DFT-PBEsol predicts that Mo4Mn5CrFe2 [C2/m] has a shear modulus (Hill average) of 137.9 GPa, a Young's modulus (Hill average) of 359.5 GPa, a highest zone-centre vibration of the computed cell of 355.2 cm⁻¹, a Poisson's ratio (Hill average) of 0.303, a longitudinal speed of sound in a polycrystal of 7.166 km/s and a transverse speed of sound in a polycrystal of 3.809 km/s.
EV93 predicts that Ba1 Sc1 Zn2 (110) [P4/mmm] (5.0 Å film) has a density of states within about 0.2 eV of the Fermi level of 1.027 states/eV per atom.
DFT-HSE06 predicts that a (101) film of Ru1 V5 W4 (about 9 Å thick ({510} on the underlying cubic axes)) has a work function of 3.83 eV.
vdW-DF predicts that yttrium orthoaluminate (YAlO3) [Pmc21] has a computed band gap of 4.55 eV.